- Au3NbSe2Te2 (No. 35): HSE06 calculated VBM–CBM gap 1.49 eV